DFT results

At the r2SCAN+rVV10//rev-vdW-DF2 level, the reaction Ta(NH2)(HI)I* → Ta(NH2)I* + HI* on N-terminated ε-TaN(10-11) (remark: this method puts whole depositions too far uphill) shows a Δ_rE for separately adsorbed species of -0.48 eV.
According to HSE06, near-interface oxygen vacancy in a-HfO₂/a-InGa₃Zn₂O₈ (3-coordinated site (all Hf) in amorphous HfO₂, 2.0 Å away from interface 2) (remark: one site in one model; shallow levels aren't counted; a lower structure may be missing) has a lowest-formation-energy charge state across the whole amorphous InGa₃Zn₂O₈ band gap of 2 e.
According to r2SCAN on HSE06 geometries, a substitutional Al impurity at the Ti site in anatase titanium(IV) oxide (#141) (charge +1, spin 1, about Cs symmetry, nucleus: Al with 6 O at 1.87 to 2.06 Å, part of the defect, 1.98 Å from the atom with the most spin) (remark: a lower, rearranged state exists; the sign means little, as η is near 1) has a ²⁷Al nuclear quadrupole coupling constant (NQCC) of 4.00 MHz.
At the transition-state theory on HSE06-D3(BJ)//r2SCAN+rVV10 level, the etch step Cl2(g) → Cl (on 1 O) + Cl (on 1 Sn) (Cl2 breaking its Cl-Cl bond) on bare rutile SnO2(110) (1.29 nm² cell) (remark: not checked against measurements; sensitive to the slab's thickness) shows a log10 of the elementary-step rate per free surface site in s⁻¹ from the gas at p = 1 Torr and T = 600 °C of 4.4, a log10 of the forward rate constant (s⁻¹) at 25 °C, starting from the adsorbed reactant of 8.6, a log10 of the forward rate constant (s⁻¹) at 250 °C, starting from the adsorbed reactant of 10.2 and a log10 of the forward rate constant (s⁻¹) at 600 °C, starting from the adsorbed reactant of 11.0.